DFT results

compound & system & theory & remark & C_Q(⁶⁷Zn) [MHz] & η$_Q$ \\
\hline
amorphous-phase InGaZnO$_4$ & Zn atom (bonded to 5 O at 1.90 to 2.18 Å), defect-free, quenched sample 2 & r²SCAN & such values missed their lab check; a learned potential made the glass & -17.8 & 0.63 \\